formula  symmetry  system  method  remark  result  measured
Pb2CoTeO6  #148  uniaxially strained by +1.2% along [0001]  HSE06  -  calculated band gap Eg 3.45 eV  -
Fe2AsBr  #160  -  MACE-MPA-0 (machine-learned potential)  not the ground state; doubtful: it relaxed to a cell whose proportions differ from the given one's by over 8%  incompressibility 46 GPa  -
NbW3S3Se5  P3m1  at 2 GPa  r²SCAN+D3(BJ)  -  relative change in volume ΔV/V0 -3.637 %  -
Ge2S3Te  #156  -  rev-vdW-DF2  -  heat of formation -0.22 eV per atom  -
Sc2O3  #12  shear strain of +3.6% between the [001] and [010] directions  SOGGA11  -  calculated band gap Eg 3.98 eV  unstrained Sc2O3 (Ia-3): band gap 5.7 eV
TiNi5  Cmmm  -  MEAM (force field)  -  GH 92.09 GPa; Young's modulus (Voigt–Reuss–Hill average) 232.7 GPa; Poisson's ratio νH in the Hill approximation 0.264; polycrystalline longitudinal sound velocity 5.947 km/s; transverse elastic wave velocity in the polycrystal 3.370 km/s; Debye temperature from elastic wave velocities 492.1 K  -
SnReTe4  #10  -  r²SCAN+rVV10  -  average Te-site bond length (3 nearest neighbors) 2.847 angstrom  -
Ti5W3CN3  #44  -  MGGAC  -  DOS near EF (about ±0.4 eV) 0.581 states/eV per atom  -